Simulation summary

Task: estimate the r2SCAN result for cubic perovskite CsSnF3.
Answer: theoretical electronic band gap 1.77 eV